{"formula": "atomic I adsorbed on Si-terminated NbSi2(10-12) precovered with 15.6 Si per nm²", "case": "1.53 nm² cell", "xc": "rev-vdW-DF2", "remark": "the surface itself rearranges; the layer rearranges into a lower form than its reference; an adsorbed state may be short-lived; the layer has a lower arrangement that the search missed; the layer is metastable", "shortest I–Si bond length between adsorbate and surface [angstrom]": 2.51}
{"formula": "atomic I adsorbed on Ni/Si-terminated NiSi(111) precovered with 5.2 I per nm²", "case": "1.16 nm² cell", "xc": "rev-vdW-DF2", "remark": "the layer rearranges into a higher form than its reference, and a lower one may exist", "shortest I–Si bond length between adsorbate and surface [angstrom]": 2.52}
{"formula": "atomic I adsorbed on Si-terminated CoSi2(111) precovered with 9.0 Cl per nm²", "case": "1.12 nm² cell", "xc": "rev-vdW-DF2", "remark": "the surface itself rearranges; the layer rearranges into a higher form than its reference, and a lower one may exist; may include a further rebuilding of the surface", "shortest I–Si bond length between adsorbate and surface [angstrom]": 2.51}